Calculated properties

1. zirconium(IV) silicate in F-43m, at a pressure of 1.5 GPa: PBEsol theoretical energy band gap 5.03 eV [experiment: ZrSiO4 (amorphous) at ambient pressure: band gap = 6.0 eV]
2. Co4GeSi in P-6m2: PBE E_f -0.22 eV/atom
3. rocksalt sodium bromide in Fm-3m, at a pressure of 1.5 GPa: LDA+SOC hole conductivity effective mass (directional harmonic mean) 0.829 m_e
4. zincblende gallium mononitride in F-43m: PBE+D3 low-frequency dielectric constant 10.7 [experiment: static permittivity = 9.3 (zincblende)]
5. HfNbTi2Si4 in Pmmm, at a pressure of 2 GPa: LDA DOS near EF (about ±0.2 eV) 0.569 states/eV per atom
6. HfReS3Se in P3m1: vdW-DF-C09 DOS near EF (about ±0.2 eV) 0.472 states/eV per atom
7. HgMg3S3Se in P3m1, constrained to the HgCd3S3Se lattice: HSE06@PBE theoretical energy band gap 1.40 eV
8. Al3In in Pm-3m, biaxial ε∥ = +0.75%, (111) plane: PBE V/N 19.3 A^3/atom
9. Ba2TiPbO6 in Amm2, under uniaxial strain of -1.5% in the [100] direction: PBEsol V/N 14.3 A^3/atom
10. LiInCl4 in R-3m, at a pressure of 2 GPa: PBE (remark: without LO-TO splitting) ω_max(Γ) 326 cm⁻¹
11. Ge4SSe3 in Pm, biaxial ε∥ = -3%, (001) plane: rev-vdW-DF2 strain energy Es 14.65 meV per atom, mean biaxial stress (tension positive) -3.619 GPa
12. LiGa in Fd-3m: AM05 bulk modulus B0 49 GPa